Calculated properties

compound  case  theory  quadrupole coupling eQVzz/h of ²⁷Al [MHz]  net spin on the atom (in its Voronoi cell) [electrons]
w-AlN  Cr$_{\mathrm{Al}}$ defect, charge -1, spin 2, about C3v symmetry, nucleus: Al with 4 N at 1.86 to 1.91 Å, 3.08 Å from the atom with the most spin, mean of 3 alike  PBEsol on HSE06 geometries  -3.59  0.015
sapphire (Al$_{2}$O$_{3}$)  Tc$_{\mathrm{Al}}$ defect, charge +2, spin 1, about C1 symmetry, nucleus: Al with 6 O at 1.79 to 2.12 Å, 2.88 Å from the atom with the most spin  DD-PBE0 on HSE06 geometries  -3.90  0.003